{"compound": "ThNiGe", "space_group": "P4/nmm", "method": "DFT-r2SCAN", "average formation energy E_f for a vacancy set [eV]": 1.50}
{"compound": "Ti9S10", "space_group": "Cm, monoclinic", "method": "DFT-r2SCAN", "average volume per atom [Å3/atom]": 15.7}
{"compound": "Pd4S(102) slab", "space_group": "P-42_1c, tetragonal", "method": "DFT-r2SCAN", "surface energy σ [J m-2]": 1.21}
{"compound": "(N2O)(SO2F2)2(011) slab", "space_group": "P1, triclinic", "method": "r2SCAN+rVV10", "surface energy σ [J m-2]": 0.11}
{"compound": "TlCuSc2S4", "space_group": "P2/m, monoclinic", "method": "r2SCAN+rVV10", "E_form [eV atom⁻¹]": -1.55}
{"compound": "TaFe4Al2", "space_group": "R-3m", "system": "(10-17) surface", "method": "DFT-r2SCAN", "vacuum work function [eV]": 4.67}
{"compound": "ZnZr8N4", "space_group": "I4/m", "system": "(310) surface", "method": "DFT-r2SCAN", "vacuum work function [eV]": 3.57}
{"compound": "NbTe", "space_group": "P6_3/m, hexagonal", "method": "DFT-r2SCAN", "crystallographic density D_x [g/cm^3]": 5.97, "energy relative to competing phases [meV/atom]": 195, "cohesive energy E_c [eV atom⁻¹]": 4.66, "density of states at the Fermi energy [per eV per atom]": 0.86}
{"compound": "Hf2RuTe2", "space_group": "I4/mmm, tetragonal", "method": "r2SCAN+rVV10", "crystallographic density D_x [g/cm^3]": 10.41, "cohesive energy E_c [eV atom⁻¹]": 5.62, "density of states at the Fermi energy [per eV per atom]": 0.507}
{"compound": "AgAsSe2", "space_group": "C2/c, monoclinic", "method": "r2SCAN+rVV10", "crystallographic density D_x [g/cm^3]": 5.98, "energy relative to competing phases [meV/atom]": -3, "cohesive energy E_c [eV atom⁻¹]": 3.05}
{"compound": "HoZnPO", "space_group": "R-3m, rhombohedral", "method": "r2SCAN+rVV10", "crystallographic density D_x [g/cm^3]": 7.20, "energy relative to competing phases [meV/atom]": -46}
{"compound": "Lu2Se2S", "space_group": "R-3m", "method": "rev-vdW-DF2", "E_form [eV atom⁻¹]": -1.83}
{"compound": "ordered Ga0.5Al0.5Sb(001) slab", "space_group": "P-4m2, tetragonal", "method": "r2SCAN+rVV10", "surface energy σ [J m-2]": 0.85}
{"compound": "LaLuO3", "space_group": "Pnma", "expt.": "optical gap = 5.6 eV (perovskite)", "method": "DFT-HSE06", "calculated E_g (direct) [eV]": 6.37}
{"compound": "HfTi2Tl2C2", "space_group": "R-3m, rhombohedral", "method": "DFT-r2SCAN", "crystallographic density D_x [g/cm^3]": 10.38, "energy relative to competing phases [meV/atom]": 86, "cohesive energy E_c [eV atom⁻¹]": 5.65, "density of states at the Fermi energy [per eV per atom]": 0.50}
{"compound": "CrMnFeAl3Si3(001) slab", "space_group": "C2/m, monoclinic", "system": "spin polarisation off", "method": "DFT-r2SCAN", "vacuum work function [eV]": 3.10}